Computed values

TaVNb2O10 [Cm] / vdW-DF-cx (remark: doubtful: the cells may differ in a second way, such as a distortion that only some of them made, so their differences needn't come from the stated change) / hole mass (harmonic mean over directions) 2.494 m_e
Al₂As₄BIn [Pm, monoclinic], -2.4% [100] uniaxial strain, lateral dimensions fixed / rev-vdW-DF2 / hole mass (harmonic mean over directions) 0.185 m_e
Al₂GaSb₃ [I4̄m2, tetragonal], [001] axis strained uniaxially by -0.5% / DFT (PBE) / hole mass (harmonic mean over directions) 0.128 m_e / energy relative to the unstrained cell 0.128 meV/atom / uniaxial stress, positive in tension -0.271 GPa
O₆PbSr₂Ti [P4/mmm, tetragonal] / DFT (PBEsol) / hole mass (harmonic mean over directions) 1.216 m_e
BN₂Sc [Pmm2, orthorhombic] / vdW-DF2 / hole mass (harmonic mean over directions) 1.184 m_e
GaInN₃Sc [P3̄m1, trigonal] / DFT (PBE) / hole mass (harmonic mean over directions) 0.655 m_e / shear modulus (Hill average) 96.64 GPa / Young's modulus (Hill average) 247.0 GPa / elastic constant C11 344.2 GPa / elastic constant C12 127.0 GPa
B₂LuS₆Sc [R3̄, rhombohedral] / DFT (r2SCAN) / hole mass (harmonic mean over directions) 0.619 m_e
HSnPO3, sheet / DFT (r2SCAN) / hole mass (harmonic mean over directions) 1.778 m_e
HfO₈TiZr₂ [Pm, monoclinic], [001] axis strained uniaxially by +1% / DFT (PBEsol) / hole mass (harmonic mean over directions) 2.696 m_e / energy relative to the unstrained cell 0.232 meV/atom / uniaxial stress, positive in tension 0.408 GPa
BaHf₂O₆Sr [P4/mmm, tetragonal], applied [110]–[001] shear of +4.5% / RPBE / hole mass (harmonic mean over directions) 1.270 m_e
CuGaMg₄O₆ [P2/m, monoclinic], at a pressure of 2 GPa / DFT (PBEsol) (remark: doubtful) / hole mass (harmonic mean over directions) 2.897 m_e
Cd₂Te₃Zn [Cmc2₁, orthorhombic], biaxially strained by -1% in the (010) plane / DFT (PBE) / hole mass (harmonic mean over directions) 0.184 m_e / energy relative to the unstrained cell 1.274 meV/atom / mean in-plane stress, positive in tension -0.610 GPa
CdZn2S3 [P3m1], -3.6% uniaxial strain along [1-100] / DFT (r2SCAN) / hole mass (harmonic mean over directions) 0.579 m_e / energy relative to the unstrained cell 6.646 meV/atom / uniaxial stress, positive in tension -2.622 GPa
GeSi13 [R3] / DFT (LDA) / hole mass (harmonic mean over directions) 0.218 m_e
Ba₂O₉PbZr₃ [P4/mmm, tetragonal], at a pressure of 2.5 GPa / DFT (PBEsol) (remark: doubtful) / hole mass (harmonic mean over directions) 1.627 m_e
HfSSe, two-dimensional (2D) nanosheet / DFT (PBEsol) / hole mass (harmonic mean over directions) 0.179 m_e
α-SnCN₂H₅I₃ [Amm2, orthorhombic], [010] axis strained uniaxially by +3% / PBEsol+D3(BJ) / hole mass (harmonic mean over directions) 0.098 m_e
AlN₆Sc₂Y₃ [Cm, monoclinic], +1.6% (100) biaxial strain, out-of-plane dimension fixed / DFT (PBEsol) (remark: doubtful: the gap is so narrow that the bands may be inverted) / hole mass (harmonic mean over directions) 0.455 m_e
Al₃AsGa₂Sb₄ [Imm2, orthorhombic] / PBE+D3 / hole mass (harmonic mean over directions) 0.106 m_e
SeTeZn₂ [P3m1, trigonal], [0001] axis strained uniaxially by -3.6% / DFT (r2SCAN) / hole mass (harmonic mean over directions) 0.321 m_e / energy relative to the unstrained cell 10.48 meV/atom / uniaxial stress, positive in tension -3.607 GPa
magnesite (MgCO3) [R-3c], +3% biaxial strain in the (11-20) plane, other dimensions held / DFT (PBE) (remark: doubtful) / hole mass (harmonic mean over directions) 3.230 m_e
Al₂GaN₃ [P3m1, trigonal], applied [112̄0]–[11̄00] shear of +3% / DFT (PBEsol) (remark: doubtful) / hole mass (harmonic mean over directions) 0.595 m_e
Al₄GaN₆Sc [Cm, monoclinic] / DFT (PBEsol) (remark: doubtful) / hole mass (harmonic mean over directions) 0.828 m_e
MoS₄W [R3m, rhombohedral], biaxially strained by +2.4% in the (0001) plane / DFT (LDA) / hole mass (harmonic mean over directions) 0.539 m_e
GaInSSe [Pm, monoclinic], [100] axis strained uniaxially by +1.5% / DFT (LDA) / hole mass (harmonic mean over directions) 0.138 m_e
As₃Ga₅InP₃ [Cm, monoclinic], biaxially strained by -1.5% in the (001) plane / DFT (LDA) / hole mass (harmonic mean over directions) 0.154 m_e
α-silicon nitride / GFN1-xTB (tight binding) (remark: doubtful) / hole mass (harmonic mean over directions) 2.505 m_e
HfO₆Pb₂Ti [I4mm, tetragonal], biaxially strained by +1% in the (100) plane / RPBE / hole mass (harmonic mean over directions) 0.545 m_e
Tl2BrCl [P4/mmm] / DFT (PBEsol) (remark: doubtful) / hole mass (harmonic mean over directions) 0.318 m_e
CdMgO₆Sn₂ [R3, rhombohedral] / DFT (PBEsol) / hole mass (harmonic mean over directions) 2.188 m_e / shear modulus (Hill average) 61.07 GPa / Young's modulus (Hill average) 160.6 GPa / elastic constant C11 276.9 GPa / elastic constant C12 133.3 GPa
SnGeSi2O8 [Immm] / DFT (r2SCAN) / hole mass (harmonic mean over directions) 1.336 m_e
Ga3AlP4 [Cm], -2% biaxial strain in the (010) plane / MS2 / hole mass (harmonic mean over directions) 0.286 m_e